DFT results

Formula; System; Method; Remark; Initial-state O 1s binding energy relative to the average for oxygen in the defect-free film [eV]; Initial-state chemical shift of the O 1s XPS binding energy from the same atom's defect-free value [eV]
amorphous Ga-Zn oxide (Ga:Zn = 1:1); "O atom (bonded to 2 Ga and 1 Zn; 3.04 Å from the defect) at an O vacancy holding two H (charge +2; as one H on metal and a hydroxyl; the missing O was bonded to 2 Ga and 1 Zn; nearest metals Ga at 1.7 Å, Ga at 1.9 Å, Zn at 2.3 Å, Zn at 2.7 Å and Ga at 3.4 Å)"; r2SCAN; "not checked against measurements; a learned potential made the glass; without the cell's charged background, about 0.2 eV higher per unit of positive charge; with the core hole its sign may differ"; -0.03; -0.01